reaction Ru(dmpd)2* → Ru(CH3C(CH2)CHC(CH2)CH2)(dmpd)* + H* on Ru(10-15) precovered with 11.8 H per nm², 1.69 nm² cell, dmpd: 2,4-dimethylpentadienyl
functional: harmonic transition-state theory on r2SCAN+rVV10//rev-vdW-DF2
remark: the same calculation in rev-vdW-DF2 missed its lab check on clean surfaces' barriers; may be too fast, as any rise to the separated fragments isn't counted
log10 of the reaction probability per collision from the gas (300 °C, if the layer doesn't block it): 0.0

gaseous Co(tBu-dad)2, name: bis(1,4-di-tert-butyl-1,4-diazabutadiene)cobalt
functional: ωB97X-D3(BJ)
Hirshfeld charge on the Co atom: 0.28 e
Hirshfeld charge on each 1,4-di-tert-butyl-1,4-diazabutadiene ligand: -0.14 e
Hirshfeld spin population on the Co atom: 2.48
Hirshfeld spin population on each 1,4-di-tert-butyl-1,4-diazabutadiene ligand: -0.74

amorphous Ga-Zn oxide (Ga:Zn = 1:2), Zn atom (with a share of the trapped electrons; neighbours O at 2.02, 2.06 and 2.10 Å; nearest metal Ga at 2.44 Å; 3.83 Å from the defect) at interstitial H (charge -1; as a hydroxyl; nearest metals Ga at 2.3 Å, Ga at 2.5 Å, Ga at 2.5 Å, Zn at 3.0 Å and Zn at 3.5 Å)
functional: HSE06 ΔSCF on r2SCAN geometries
remark: not checked against measurements; a learned potential made the glass; metals trap two of the electrons, and in HSE06 such forms are almost never as stable as charge +1; without the cell's charged background, about 0.2 eV higher per unit of positive charge
core-level Zn 2p binding-energy shift (relative to its element's mean in the defect-free film): -0.43 eV

NH2/Ir(100) adsorption system
functional: rev-vdW-DF2
shortest bond from adsorbate N to surface Ir: 2.08 Å
N-H bond length within the adsorbate: 1.02 Å

amorphous In-Zn-O with In:Zn = 5:1, In atom (bonded to 5 O; 3.89 Å from the defect) at an O vacancy with one H 2.1 Å away (charge -1; as H on metal; the missing O was bonded to 3 In; the metals nearest to the vacant site are In at 1.7 Å, In at 1.8 Å, In at 2.2 Å, In at 3.6 Å and In at 3.9 Å)
functional: LAK on r2SCAN geometries
remark: such values missed their lab check, which had only other elements; a learned potential made the glass; the structure isn't a minimum in HSE06; metals trap two of the electrons, and in HSE06 such forms are almost never as stable as charge +1
quadrupole coupling C_Q of ¹¹⁵In: -178 MHz

amorphous Ga-Zn-O with Ga:Zn = 1:1, O atom (bonded to 2 Ga and 1 Zn; 3.69 Å from the defect) at interstitial H (charge -1; as H on metal; nearest metals Zn at 1.7 Å, Zn at 1.8 Å, Zn at 2.3 Å, Zn at 2.4 Å and Zn at 2.7 Å)
functional: DFT (r2SCAN)
remark: not checked against measurements; a learned potential made the glass; usually not the lowest form at this charge; includes a lasting rearrangement of the glass; without the cell's charged background, about 0.2 eV higher per unit of positive charge; with the core hole its sign may differ
initial-state O 1s binding-energy shift (relative to its element's mean in the defect-free film): -0.22 eV
initial-state O 1s binding-energy shift (relative to the same atom without the defect): 0.09 eV

rutile TiO2 (P42/mnm), Ga on Ti's site, net spin 1 μB at charge 0 and 0 μB at charge -1
functional: HSE06 + one-dimensional multiphonon theory
remark: depends on the cell's size; the host also self-traps holes; from an extrapolated curve; other routes probably dominate; such values missed their lab check badly, and real capture can be far faster
direct multiphonon capture cross-section at 300 K (hole capture at charge -1): 2.1e-16 cm²
direct multiphonon capture cross-section at 150 K (hole capture at charge -1): 5.8e-18 cm²
direct multiphonon capture cross-section at 450 K (hole capture at charge -1): 9.4e-16 cm²
direct multiphonon capture coefficient at 300 K (hole capture at charge -1): 1.5e-09 cm³/s
activation energy of the capture cross-section near 300 K (hole capture at charge -1): 0.11 eV

a single In adatom on Al(110)
functional: transition-state theory on r2SCAN+rVV10
remark: this method missed its lab check on barriers; the prefactor is assumed, and may be tenfold off
rate per path of exchange with a surface atom (25 °C): 80 s⁻¹
rate per path of exchange with a surface atom (100 °C): 9600 s⁻¹
rate per path of exchange with a surface atom (250 °C): 2.3e+06 s⁻¹
rate per path of exchange with a surface atom (400 °C): 4.7e+07 s⁻¹

*SiH(CH3)3 → *Si(CH3)3 + *H on N(CH3)2*-precovered Mo(110), 4.5 N(CH3)2* nm⁻², surface cell area 1.12 nm²
functional: rev-vdW-DF2
remark: this method missed its lab check on clean surfaces' barriers; the layer rearranges into a higher form than its reference, and a lower one may exist
activation barrier from the adsorbed reactant: 1.30 eV
energy of the transition state relative to the gas-phase reactant: 0.96 eV

an O vacancy near the interface of amorphous Al2O3 on SnO(001), 2.7 Å into the SnO from interface 1
functional: HISS
remark: one site in one model; shallow levels aren't counted; includes a wider rearrangement of the stack; a lower state of another sort isn't counted
stable charge across the gap of SnO: 2 e

hydroxylated α-cristobalite SiO2(101) (single silanols, 4.9 OH/nm²), O atom (in C5H5O3Ru; bonded to 2 O) of the adsorbed product of the step O-Ru(C5H5)* + O3 → O-Ru(C5H5O3)* (earlier: RuCp2 binds at O-H and loses Cp as CpH), surface coverage 0.61 nm⁻²
functional: PBEsol ΔSCF on r2SCAN+rVV10 geometries
remark: its lab check passed, but had no case like this; the product may have lower forms; less sure, as electrons probably drifted into a level that the hole pulls down
core-level O 1s binding energy (from the vacuum level of the adsorbate-free surface, calibrated to one measured line): 540.24 eV
core-level O 1s binding-energy shift (relative to the substrate's own line): 2.29 eV

gaseous GeMe, name: methylgermanium
functional: binary-encounter-Bethe (BEB) theory on G0W0 levels//ωB97X-D3(BJ)
remark: not checked against measurements
total electron-impact ionization cross section at 8 eV: 0.255 Å²
total electron-impact ionization cross section at 10 eV: 0.849 Å²
total electron-impact ionization cross section at 12 eV: 1.63 Å²
total electron-impact ionization cross section at 15 eV: 2.66 Å²
total electron-impact ionization cross section at 20 eV: 4.52 Å²
total electron-impact ionization cross section at 30 eV: 6.67 Å²

Ga3AlP4 (P-43m), Re_Ga, ordered alloy, at the chemical-potential limit that minimizes the defect formation energy, μ_Re = -0.13 eV and μ_Ga = -0.39 eV referenced to the elements
functional: r2SCAN with HSE06 band edges
remark: not checked against measurements
formation energy with Fermi level at valence band top (charge +2): 1.67 eV
formation energy with Fermi level at valence band top (charge +1): 1.79 eV
formation energy with Fermi level at valence band top (charge 0): 2.43 eV
formation energy with Fermi level at valence band top (charge -1): 4.31 eV
formation energy with Fermi level at valence band top (charge -2): 6.72 eV
formation energy with Fermi level at valence band top (charge -3): 9.55 eV

bare (110)-oriented NiAl surface, ordered monolayer of the phosphonic acid C10H6F17O3P (R-PO(OH)2 → RPO3H* + ½ H2, R = 1H,1H,2H,2H-perfluorodecyl), 2.47 molecules/nm², 2 per cell
functional: rev-vdW-DF2
number of gauche bonds in the tails: 1 per cell
mean number of bonds to the surface: 2 per molecule
mean bond length from the molecule's O to the surface's Al: 1.88 Å

missing O atom near the interface of a GeO2 film on Ge(001), 1.9 Å into a-GeO2 from interface 1, 2 Ge neighbors (EF = E_VBM of Ge, μ set by O2 molecules)
functional: hybrid DFT (HSE06)
remark: one site in one model; not checked against measurements
formation energy (charge 0): 2.78 eV

zero-bias MIM junction of FE HfO2(111) (Pca2_1) with Ru(0001) on both sides, 6 cation planes thick, hcp Ru strained to fit the film, abrupt single-domain model, polarization counted from cubic fluorite, with 1/2 O added and 1/2 H added for each outermost cation at its top interface, polarized toward the top interface
functional: PBEsol on r2SCAN+rVV10 geometries
remark: not checked against measurements; includes any change in the interface's reconstruction
energy change from the stoichiometric interface (relative to O2 and H2 at 0 K, uncorrected): -3.09 eV per OH added